Computed values

| compound | space group | case | theory | remark | result |
|---|---|---|---|---|---|
| MgCa2S3(001) surface | Immm, orthorhombic | 11.6 Å film | HISS | - | calculated lowest direct band-gap energy E_dir 3.692 eV |
| Sc8Te(10-10) surface | P-62m, hexagonal | 14.5 Å film | HSE03 | - | near-Fermi-level density of states (DOS, window half-width ≈ 0.2 eV) 0.914 states/eV per atom |
| Ti2Ge(10-10) surface | P6_3/mmc, hexagonal | 11.6 Å film | HSE06 | doubtful | work function 4.00 eV |
| Al2MgBaSi(010) surface | Imm2, orthorhombic | 9.2 Å film | rev-vdW-DF2 | doubtful: it includes the strain energy of another functional's geometry | surface energy σ 0.98 J/m^2 |
| Zn3AuRh2Y3 | P31m, trigonal | neutral missing Zn atom (VZn), 27-atom cell, from the pure elements | LDA | doubtful: it includes the strain energy of another functional's geometry | formation energy E_f 1.71 eV |
| CoCr5 | Cmmm, orthorhombic | - | PBEsol | doubtful | near-Fermi-level density of states (DOS, window half-width ≈ 0.2 eV) 0.768 states/eV per atom; spin polarization near EF 41.65 %; isotropic shear modulus μ (Hill approximation) 126.1 GPa; modulus of elasticity (Hill average) 322.6 GPa; largest local spin magnetic moment μ_spin 1.132 Bohr magnetons; Poisson's ratio (Hill) 0.280 |
| PtRhMo2 | P4/mmm, tetragonal | neutral Pt-on-Rh antisite (PtRh), 32-atom cell | r2SCAN-L | - | near-Fermi-level density of states (DOS, window half-width ≈ 0.4 eV) 0.772 states/eV per atom |
| AlAg5 | C2/m, monoclinic | - | r2SCAN-L | - | near-Fermi-level density of states (DOS, window half-width ≈ 0.4 eV) 0.268 states/eV per atom |
| La2PdZn4Ga3 | P-4m2 | neutral Pd-on-Zn antisite (site 3 of 3), 30-atom cell, from the pure elements | r2SCAN+SOC | - | formation energy E_f -0.34 eV |
| orthorhombic perovskite lanthanum yttrium oxide(100) surface | - | 12.1 Å film | MACE-MPA-0 (machine-learned potential) | - | surface energy σ 0.92 J/m^2 |
| CsHg2TlTe2Se2 | C2 | - | mTASK | - | onset of the high-absorption region (α ≥ 10/μm) 2.382 eV; reflectance at 589 nm 22.81 %; refractive index at 589 nm 2.829; extinction coefficient k at 589 nm 0.007; refractive index at 193 nm 1.495; extinction coefficient k at 193 nm 0.861 |
| Co7Ge3 | C2/m, monoclinic | - | MACE-MPA-0 (machine-learned potential) | - | isotropic shear modulus μ (Hill approximation) 62.16 GPa; modulus of elasticity (Hill average) 168.9 GPa; Poisson's ratio (Hill) 0.358; longitudinal sound speed in the polycrystalline material 5.572 km s⁻¹; shear sound speed (polycrystalline) 2.618 km s⁻¹; θD from the mean sound velocity 388.2 K |
| Ba4Rh2AuZn | P-6m2 | - | PET-OMat-S (machine-learned potential) | - | V/N 38.8 Å³/atom |
| Zn2Sn2P3Sb | C2 | Se substituting for Sb, 1 in 4 | HSE06 | - | calculated HOMO-LUMO gap 0.000 eV |
| CoAg2Cu3 | P-3m1 | (10-10) surface, 9.2 Å film | r²SCAN | - | near-Fermi-level density of states (DOS, window half-width ≈ 0.2 eV) 0.409 states/eV per atom; spin polarization near EF -29.18 %; largest local spin magnetic moment μ_spin 2.011 Bohr magnetons |
| Ni9LuYMg | R3m, rhombohedral | - | r²SCAN | - | longitudinal sound speed in the polycrystalline material 5.380 km s⁻¹; shear sound speed (polycrystalline) 2.869 km s⁻¹; θD from the mean sound velocity 402.0 K |
| AgCuPd2Br12 | C2/m, monoclinic | - | rev-vdW-DF2 | - | heat of formation -0.46 eV per atom |
| dimolybdenum carbide (Mo2C) | - | (11-20) slab, about 10 Å thick, with W for the outermost Mo | vdW-DF3-opt2 | - | near-Fermi-level density of states (DOS, window half-width ≈ 0.2 eV) 0.779 states/eV per atom |
| CuTi3Hf3Te2 | P-62m, hexagonal | - | PET-OMAD-S (machine-learned potential) | - | V/N 18.9 Å³/atom |
| Zn2AuMg(100) surface | I4/mmm, tetragonal | 6.0 Å film | HISS+SOC | - | calculated Eg 0.00 eV |
| IrGe4 | P3_121, trigonal | Fe substitutional on Ir (FeIr), 1 in 6 | PBEsol | - | near-Fermi-level density of states (DOS, window half-width ≈ 0.4 eV) 0.280 states/eV per atom |
| Cu3Ag2Co3 | Cm, monoclinic | - | HSE12 | doubtful: the cells may be in different spin or electronic states, so their differences needn't come from the stated change | spin polarization near EF -23.95 %; largest local spin magnetic moment μ_spin 2.106 Bohr magnetons |
| TiHf6N7 | I4/mmm, tetragonal | - | LDA | - | near-Fermi-level density of states (DOS, window half-width ≈ 0.4 eV) 0.336 states/eV per atom |
| NiPd2Co2(11-20) surface | R3m, rhombohedral | 7.8 Å film | r²SCAN | doubtful: it includes the strain energy of another functional's geometry | surface energy σ 1.75 J/m^2 |